Simulation summary

| Formula | Space group | System | measured | Theory | Remark | Result |
|---|---|---|---|---|---|---|
| BiLaRb$_{2}$S$_{4}$ | #10 | neutral missing S atom (VS) (next to 2 Bi and 1 La), 32 atoms/cell | - | DD-r²SCANH | - | theoretical maximum gap around the Fermi energy 2.054 eV; theoretical gap between the highest occupied and lowest unoccupied levels 2.054 eV |
| BaGa | R-3m | - | - | HSE06 | doubtful | theoretical maximum gap around the Fermi energy 0.331 eV; theoretical gap between the highest occupied and lowest unoccupied levels 0.331 eV |
| SrSnF6 | Fm-3m | In substituting for Sn, 1 in 4 | - | HSE06 | - | theoretical maximum gap around the Fermi energy 7.263 eV; theoretical gap between the highest occupied and lowest unoccupied levels 0.000 eV; total spin moment per cell 1 Bohr magnetons; largest atomic spin magnetic moment 0.163 Bohr magnetons |
| Ba$_{2}$CaS$_{4}$Sr | #10 | - | - | RS-DDH | - | theoretical maximum gap around the Fermi energy 3.695 eV; theoretical gap between the highest occupied and lowest unoccupied levels 3.695 eV |
| BaCaSb$_{2}$Zn | #36 | Bi-on-Sb substitution (BiSb) (8-fold site), 1 out of 12 | - | r2SCAN | - | theoretical maximum gap around the Fermi energy 0.401 eV; theoretical gap between the highest occupied and lowest unoccupied levels 0.401 eV |
| GeHfN$_{4}$Si | #8 | Sn-on-Hf substitution (SnHf) (6-fold site), 1 out of 4 | - | r²SCANh | - | theoretical maximum gap around the Fermi energy 2.996 eV; theoretical gap between the highest occupied and lowest unoccupied levels 2.996 eV |
| Al$_{2}$MgO$_{4}$ spinel | #227 | Ge-on-Al substitution (GeAl), 1 out of 16 | - | HSE06 | - | theoretical maximum gap around the Fermi energy 4.247 eV; theoretical gap between the highest occupied and lowest unoccupied levels 1.184 eV; total spin moment per cell 1 Bohr magnetons; largest atomic spin magnetic moment 0.297 Bohr magnetons |
| MoO$_{4}$Zr | #141 | - | - | HSE06 | - | theoretical maximum gap around the Fermi energy 2.950 eV; theoretical gap between the highest occupied and lowest unoccupied levels 2.950 eV; largest atomic spin magnetic moment 1.454 Bohr magnetons |
| AsBiMg$_{2}$O$_{6}$ | #63 | S-on-O substitution (SO) (4-fold site), 1 out of 24 | - | HSE06 | - | theoretical maximum gap around the Fermi energy 4.116 eV; theoretical gap between the highest occupied and lowest unoccupied levels 4.116 eV |
| ferroelectric LiNbO$_{3}$ | #161 | - | band gap = 4.0 eV (approximate value) | PBEsol+U+SOC | - | theoretical maximum gap around the Fermi energy 3.380 eV; theoretical gap between the highest occupied and lowest unoccupied levels 3.380 eV |
| MoN$_{3}$Y | #40 | - | - | GW (G0W0 from r²SCAN) | - | theoretical maximum gap around the Fermi energy 1.890 eV; theoretical gap between the highest occupied and lowest unoccupied levels 1.890 eV |
| delafossite CuAlO2 | R-3m | - | - | PBEsol | - | theoretical maximum gap around the Fermi energy 1.947 eV; theoretical gap between the highest occupied and lowest unoccupied levels 1.947 eV |
| KLa2TaO6 | R3 | neutral O vacancy (4-fold site), 30-atom cell | - | r²SCAN+D3(BJ) | - | theoretical maximum gap around the Fermi energy 3.105 eV; theoretical gap between the highest occupied and lowest unoccupied levels 0.784 eV |
| Al$_{5}$As$_{7}$Ga$_{3}$Sb | #8 | neutral Al-on-As antisite (AlAs) (site 6 of 7), 32 atoms/cell | - | HISS | doubtful | theoretical maximum gap around the Fermi energy 0.448 eV; total spin moment per cell 2 Bohr magnetons |
| Ca4N2BrI | R-3m | - | - | r²SCANh | - | theoretical maximum gap around the Fermi energy 3.411 eV; theoretical gap between the highest occupied and lowest unoccupied levels 3.411 eV |
| Mg2OS | Pmmn | neutral H interstitial, 32-atom cell | - | PBEsol | - | theoretical maximum gap around the Fermi energy 2.977 eV; theoretical gap between the highest occupied and lowest unoccupied levels 0.000 eV |
| Cd$_{3}$S$_{4}$Te$_{2}$Zn$_{3}$ | #8 | neutral missing Te atom (VTe) (next to 1 Cd and 3 Zn), 36 atoms/cell | - | AM05 | - | theoretical maximum gap around the Fermi energy 0.782 eV; theoretical gap between the highest occupied and lowest unoccupied levels 0.782 eV |
| KAsSe2 | Cc | S substituting for Se (site 2 of 4), 1 in 16 | - | B1WC | - | theoretical maximum gap around the Fermi energy 2.444 eV; theoretical gap between the highest occupied and lowest unoccupied levels 2.444 eV |
| As$_{10}$B$_{23}$Hg$_{2}$P$_{10}$Sb$_{5}$ | #5 | dopants far apart | - | HSE06 | - | theoretical maximum gap around the Fermi energy 0.407 eV; theoretical gap between the highest occupied and lowest unoccupied levels 0.407 eV |
| MoS$_{2}$Te$_{2}$W | - | neutral S-on-Te antisite (STe) (next to 2 Mo and 1 W) in a sheet, 36 atoms/cell | - | HSE12s | - | theoretical maximum gap around the Fermi energy 1.545 eV; theoretical gap between the highest occupied and lowest unoccupied levels 1.545 eV |
| scheelite-type BaMoO$_{4}$ | #88 | In-on-Mo substitution (InMo), 1 out of 4 | undoped BaMoO4 (scheelite, I41/a): optical gap = 4.47 eV (powder, ball-milled 30 min at 850 rpm, crystallite size 27 nm, UV-Vis absorption) | r²SCAN+rVV10 | - | theoretical maximum gap around the Fermi energy 2.857 eV |
| SeZn | - | Sn-on-Se substitution (SnSe), 1 out of 16 | undoped SeZn (F-43m): band gap = 2.58 eV (298 K, direct) | sX-LDA | doubtful | theoretical maximum gap around the Fermi energy 0.696 eV |
| Pb$_{7}$Se$_{3}$Te$_{4}$ | #1 | - | - | AM05 | - | theoretical maximum gap around the Fermi energy 0.533 eV; theoretical gap between the highest occupied and lowest unoccupied levels 0.533 eV |
| Al$_{2}$Ca$_{3}$P$_{4}$ | #15 | - | - | r2SCAN | - | theoretical maximum gap around the Fermi energy 1.554 eV; theoretical gap between the highest occupied and lowest unoccupied levels 1.554 eV |
| Mg3Cd3Se2Te4 | P3m1 | - | - | LDA | - | theoretical maximum gap around the Fermi energy 0.719 eV; theoretical gap between the highest occupied and lowest unoccupied levels 0.719 eV |
| Y2NCl3 | Pbcn | Br substituting for Cl (3-fold site), 1 in 12 | - | RS-DDH | - | theoretical maximum gap around the Fermi energy 5.613 eV; theoretical gap between the highest occupied and lowest unoccupied levels 5.613 eV |
| Ga$_{2}$GeO$_{8}$Sc$_{2}$ | #12 | - | - | PBEsol | - | theoretical maximum gap around the Fermi energy 3.027 eV; theoretical gap between the highest occupied and lowest unoccupied levels 3.027 eV |
| S$_{5}$SeZr$_{3}$ | #1 | - | - | rVV10 | - | theoretical maximum gap around the Fermi energy 0.707 eV; theoretical gap between the highest occupied and lowest unoccupied levels 0.707 eV |
| Al$_{8}$Mg$_{4}$O$_{23}$STi$_{4}$ | #1 | - | - | HSE06 | - | theoretical maximum gap around the Fermi energy 3.951 eV; theoretical gap between the highest occupied and lowest unoccupied levels 3.951 eV |
| S$_{4}$Te$_{3}$Zn$_{7}$ | #160 | neutral missing Zn atom (VZn) (site 3 of 7), 42 atoms/cell | - | r²SCAN+rVV10 | doubtful: the moment doesn't fit the electron count, so bands are partly filled on this k-mesh | theoretical maximum gap around the Fermi energy 1.396 eV; theoretical gap between the highest occupied and lowest unoccupied levels 0.000 eV |
| CdZn5SSe5 | P3m1 | - | - | LDA | - | theoretical maximum gap around the Fermi energy 0.976 eV; theoretical gap between the highest occupied and lowest unoccupied levels 0.976 eV |
| AlN | #136 | In-on-Al substitution (InAl), 1 out of 32 | undoped AlN (wurtzite, P63mc): band gap = 6.2 eV (298 K) | evGW@r²SCAN | - | theoretical maximum gap around the Fermi energy 5.743 eV; theoretical gap between the highest occupied and lowest unoccupied levels 5.743 eV |